Computed values

| Crystal | Space group | System | Functional | Remark | Result |
|---|---|---|---|---|---|
| wurtzite AlN | P63mc | Ge on Al's site next to Zn on Al's site, in its lowest form at each charge | r2SCAN | the pair may not be bound; not checked against measurements | minimum eigenvalue of the elastic dipole tensor P(q = -2), electron chemical potential at the VBM (positive for a defect that expands the host) 12.8 eV; middle of the three eigenvalues of the elastic dipole P, charge state q = -2, Fermi level pinned at the VBM, P > 0 for expansion 20.2 eV; maximum principal elastic dipole, charge -2, EF − E_VBM = 0 (positive for expansion) 21.0 eV |
| monoclinic hafnium oxide | No. 14 | Ba_{Hf}-Sr_{Hf} complex, minimum-energy configuration at every charge state | r2SCAN | the pair may not be bound; not checked against measurements | minimum eigenvalue of the elastic dipole tensor P(q = -4), electron chemical potential at the VBM (positive for a defect that expands the host) 14.0 eV; middle of the three eigenvalues of the elastic dipole P, charge state q = -4, Fermi level pinned at the VBM, P > 0 for expansion 41.3 eV; maximum principal elastic dipole, charge -4, EF − E_VBM = 0 (positive for expansion) 44.2 eV |